Calculated properties

wurtzite-derived magnesium germanium nitride(100) (slab thickness = 11.1 Å) was studied in PBE, where its average nearest-neighbour interatomic distance equals 1.881 Å, its vertical distance between the film's topmost and bottommost nuclei equals 9.448 Å and its min. internuclear distance equals 1.769 Å.
monoclinic Sn2HfS5Se (Cm, monoclinic) was studied in HSE06@PBE, where its computed direct band gap equals 1.501 eV.
Ga substituting for Sn in ZrSnSe4 (P-3m1) (1 in 4) was studied in r²SCAN+D3(BJ), where its lattice parameter a equals 3.777 Å, its unit-cell parameter c equals 12.27 Å, its average nearest-neighbor distance at the 6-coordinate dopant site equals 2.625 Å and its volume change per atom equals -2.482 %.
A (110)-oriented film of ZnMgO2 (parent-cubic {100} orientation, with a thickness of about 8 Å) was studied in PBEsol, where its lattice parameter a equals 4.237 Å, its lattice parameter b equals 4.245 Å, its average nearest-neighbour interatomic distance equals 2.109 Å and its thickness t measured between outermost atomic centres equals 6.476 Å.
trigonal AlInSb2(11-20) (P3m1, trigonal) (slab thickness = 4.5 Å) was studied in SevenNet-l3i5 (machine-learned potential), where its γ_surf equals 0.3 J/m2.
Al substituting for Mo in WMoS2Te2 (P-6m2) (1 in 4) was studied in PET-OMat-S+D3(BJ) (machine-learned potential), where its ΔE_sub equals 1.6 eV.
A neutral P interstitial in AgP2 (P21/c) (24-atom cell, P-rich) was studied in PBE, where its formation energy equals 2.5 eV.
orthorhombic Cu2CoTi(110) (Pmmm, orthorhombic) (slab thickness = 8.7 Å) was studied in PBE (remark: doubtful), where its net magnetization equals 0.0 μB/atom.
Within CHGNet 0.3.0+D3(BJ) (machine-learned potential), monoclinic ScInO3(001) (C2/m, monoclinic) (slab thickness = 13.1 Å) is found to have a γ_surf of 0.8 J/m2.
Within HSE06@PBE, a v_S^{×} center (next to 1 Hg and 3 Mg) in rhombohedral HgMgS2 (R3m, rhombohedral) (calculated in a cell of 28 atoms) is found to have a computed largest spacing between adjacent energy levels near the Fermi level of 2.064 eV and a computed HOMO-LUMO gap of 2.064 eV.
Within PBE, PbSnSe2Te (R3m) is found to have a computed bandgap energy of 0.0 eV.
monoclinic Al2GaInN4(010) (Cm, monoclinic) (slab thickness = 8.1 Å) was studied in PBE, where its computed bandgap energy equals 1.5 eV.
Within PET-OMat-S+D3(BJ) (machine-learned potential), trigonal Zn2HgTe3(11-20) (P3m1, trigonal) (slab thickness = 6.6 Å) is found to have a γ_surf of 0.4 J/m2.
A v_Bi^{×} center in a sheet of BiSbSeTe2 (calculated in a cell of 35 atoms) was studied in PBEsol (remark: doubtful), where its E_vac − EF equals 4.3 eV.
The (100) surface of HfMoSi (Pnma) (10.4 Å film) was studied in r²SCAN (remark: doubtful: it includes the strain energy of another functional's geometry), where its γ_surf equals 3.1 J/m2.
A sheet of NbSSe (R3m) (2 layers) was studied in MS2 (remark: doubtful), where its E_vac − EF equals 5.8 eV.